{"compound": "CdNiCl₄", "space_group": "#82", "system": "constrained to the CdZnCl₄ lattice", "method": "DFT-PBE", "density of states within about 0.2 eV of the Fermi level [states/eV per atom]": 1.171, "spin polarisation near the Fermi level [%]": -100, "largest spin moment on one atom [μB]": 1.465}
{"compound": "Fe₂CoNi", "space_group": "#225", "method": "DFT-r2SCAN", "density of states within about 0.2 eV of the Fermi level [states/eV per atom]": 1.255, "mean Fermi velocity [10⁵ m/s]": 2.567, "spin polarisation near the Fermi level [%]": -78.47, "largest spin moment on one atom [μB]": 3.034}
{"compound": "HfTi₂N₃", "space_group": "#164", "method": "optB88-vdW", "density of states within about 0.2 eV of the Fermi level [states/eV per atom]": 0.357}
{"compound": "ordered TiSi₀.₅Ge₀.₅", "space_group": "#47", "system": "+0.8% strain applied along the [100] axis", "method": "DFT-PBE", "density of states within about 0.2 eV of the Fermi level [states/eV per atom]": 0.576}